Simulation summary

Compound & Symmetry & System & Functional & Remark & Result \\
\hline
gas-phase dissociative electron attachment e⁻ + Ti(GeH3)(NMe2)3 → Ti(NMe2)3 + GeH3⁻ & - & - & ωB97M-V//ωB97X-D3(BJ) & not checked against measurements & thermochemical threshold energy at 0 K 0.73 eV \\
SiCl2I2(ads) → SiClI2(ads) + Cl(ads) on Si-terminated Mo5Si3(110) & - & - & rev-vdW-DF2 & not checked against measurements & reaction energy (each species adsorbed separately) -1.81 eV \\
interstitial O in the HfO2/Si(001) interface region & - & 0.7 Å into the Si from interface 1, the upper (001) face of Si against HfO2, bonded to 2 Si at charge 0, bonded to 1 Hf + 2 Si at charge -2 & DFT-HSE06 & one site in one model & net spin moment (charge state -2) 0.00 μB; length of the O atom's shortest bond, to Si (charge state -2) 1.659 Å; intrinsic atomic orbital (IAO) charge of the O atom (charge state -2) -0.89 e \\
aqueous oxidation of the Si-Si bond of SiH2(NH2)-SiH3 (a cluster model of silicon-rich nitride) by peracetic acid & - & 3 extra explicit H2O, [etchant] = 1 M, multistep oxidation pathway & LC-ωPBE-D3(BJ)/SMD//B3LYP-D4 & this method missed its lab check; probably overstates the barrier, as another protonated group would leave first & Gibbs energy barrier at 25 °C (largest rise from the reactants or any minimum reached first) 63.5 kJ/mol; log10 of the Eyring rate per bond in s⁻¹ (25 °C, 1 mol/L of etchant) 1.7 \\
TiF4 + PH3 dissociation channel of the isolated TiF4(PH3) molecule & - & - & CCSD(T)//ωB97X-D3(BJ) & not checked against measurements; some of this molecule's thresholds have a large triples correction & bond dissociation energy at 0 K 0.23 eV \\
tetragonal barium titanate & P4mm, #99 & Pd substitutional on Ba & DD-RSH-CAM & the perfect host is probably unstable at 0 K; less sure for a partly filled d or f shell & transition level above valence band (-1/-2) 3.98 eV; transition level below conduction band (-1/-2) 0.33 eV \\
ZrF4 adsorbed on Al-terminated D023-ZrAl3(110) & - & - & RPBE//rev-vdW-DF2 & the same calculation in rev-vdW-DF2 missed its lab check on binding energies & harmonic free energy of adsorption at 10 Pa (200 °C) 0.31 eV; harmonic free energy of adsorption at 10 Pa (300 °C) 0.59 eV; harmonic free energy of adsorption at 10 Pa (400 °C) 0.86 eV \\
homogeneous gas reaction in which RhCl(CO)2 oxidatively adds HBr to afford RhHBrCl(CO)2 & - & - & ωB97X-D3(BJ) & - & reaction entropy at 298 K and 1 bar -143.2 J/(mol K); zero-point contribution to the reaction enthalpy 7.9 kJ/mol \\
ZB gallium arsenide & - & N substitutional on As complexed with a Si substitutional on Ga, charge 0, spin 1/2, about Cs symmetry, nucleus: N with 1 Si at 1.83 Å and 3 Ga at 2.14 to 2.16 Å, part of the defect, 1.83 Å from the atom with the most spin & DD-PBE0 on HSE06 geometries & this charge is never the stable one; probably depends on the cell's size & isotropic ¹⁴N hyperfine coupling a 146 MHz; axial ¹⁴N hyperfine coupling b (A∥ = a + 2b) 0.35 MHz; quadrupole coupling eQVzz/h of ¹⁴N 0.48 MHz; net spin on the atom (in its Voronoi cell) 0.061 electrons \\
MgF2 (110) surface & - & reaction Mg(Me2amd)2* → Mg vacancy + Mg(Me2amd)2(g) (Me2amd = N,N'-dimethylacetamidinate) at a top Mg atom (originally bonded to 5 F), surface unit cell of 1.58 nm² & HSE06-D3(BJ)//r²SCAN+rVV10 & not checked against measurements; a state may be metastable; crowded by its periodic images & desorption energy of the etch product 3.92 eV \\
amorphous indium gallium oxide with an atomic In:Ga ratio of 1:1 & - & O atom (bonded to 1 In and 2 Ga; 3.41 Å from the defect) at an O vacancy with one H 2.1 Å away (charge -1; as H on metal; the missing O was bonded to 1 In and 2 Ga; the metals nearest to the vacant site are Ga at 1.4 Å, In at 1.7 Å, Ga at 2.5 Å, Ga at 3.4 Å and Ga at 3.4 Å) & HSE06 on r²SCAN geometries & such values missed their lab check; a learned potential made the glass; the structure isn't a minimum in HSE06; metals trap two of the electrons, and in HSE06 such forms are almost never as stable as charge +1 & quadrupole coupling C_Q of ¹⁷O 3.07 MHz \\
monoclinic gallium oxide & - & Al substitutional on Ga complexed with a missing O atom, Ga site: 6-fold O coordination, mean distance 2.00 Å, O site: 4-fold Ga coordination, mean distance 2.01 Å, net moment 0 μB (q = +2) and 1 μB (q = +1), metastable geometry for q = +1 & HISS & one charge is never the lowest (negative U); it has rearranged away from the named sites; the pair isn't bound at some charges; the host also self-traps holes; such values missed their lab check & emission width at 0 K (hole capture at charge +1) 0.56 eV \\
the reaction CH2CH* → C2H2* + H* on Al-terminated Ni2Al3(10-11) & - & - & r²SCAN+rVV10//rev-vdW-DF2 & not checked against measurements & reaction energy (each species adsorbed separately) -0.28 eV \\
the reaction CH2C* → CHC* + H* on Mo/Si-terminated tetragonal MoSi2(110) & - & - & harmonic transition-state theory on r²SCAN+rVV10//rev-vdW-DF2 & the same calculation in rev-vdW-DF2 missed its lab check on barriers; a much lower path may exist & log10 of the forward rate constant in s⁻¹ (200 °C) -3.3; log10 of the forward rate constant in s⁻¹ (300 °C) -0.4; log10 of the forward rate constant in s⁻¹ (400 °C) 1.6; log10 of the backward rate constant in s⁻¹ (300 °C, per site at unit coverages) 6.0 \\
transformation of Si(OH)3(OSc(OH)2(H2O)) into Si(OH)4 and ScCl(OH)2(H2O) by reaction with HCl under aqueous conditions & - & undissociated species, c = 1 mol/L, pure H2O as implicit solvent only & ωB97M-V/C-PCM//B3LYP-D4 & checked against only a few measurements & Gibbs energy of reaction at 25 °C -46.6 kJ/mol \\
H-terminated Ge(111) with one H per top-layer Ge atom & - & etch step (*Ge)3GeBr + Br(g) → (*Ge)2GeBr2 + *Ge• (Br• breaking the Ge-Ge back bond), surface unit cell of 1.25 nm² & r²SCAN+rVV10 & its electronic state is in doubt; the saddle covers only part of the step; the saddle may be that of another motion & Ge-Br distance at the transition state (a bond that the reaction forms) 2.94 Å; Ge-Ge distance at the transition state (a bond that the reaction breaks) 2.49 Å; lower bound on the transition state's imaginary frequency 46 cm-1 \\